DFT results

[HSE06 (relaxed in HSE06)] Cl_O in low-density a-InGaZnO4 (5.53 g/cm³), mean across sites (remark: a learned potential made the glass; not checked against measurements; the sites that gave a value needn't be typical): reaction energy of filling the O vacancy (negative if favourable) (from ½Cl2, charge 0 when empty and +1 when filled, Fermi level at the conduction band minimum) = -1.58 eV, reaction energy of filling the O vacancy (negative if favourable) (from ½Cl2, charge +2 when empty and +1 when filled, Fermi level at the conduction band minimum) = -1.88 eV